First-principles data

Crystal; Symmetry; System; Theory; Remark; Mean electron mass [m_e]
orthorhombic As5B2Ga3; Imm2; -; r²SCAN; -; 0.32
rhombohedral HfLa2O6Sr; R-3; -; LDA; -; 0.53
monoclinic Br2H2Si; C2/c; -; r2SCAN+D3(BJ)-ATM; doubtful; 0.78
orthorhombic HfO8Zr3; C222; with the lattice vectors of HfTi3O8; GGA-PBEsol; -; 0.49
orthorhombic Ba3O7Ti2; Imm2; ε_biax = -1% in the (010) plane; SG4; -; 0.64
rhombohedral AlO6Y3; R3; pressurized to 9 GPa; r²SCAN; -; 0.72
MgZn3STe3; Amm2; -1% uniaxial strain along [100]; GGA-PBEsol; -; 0.10
La3NbO7; Pnma; -2.4% biaxial strain in the (100) plane; HISS; doubtful; 1.74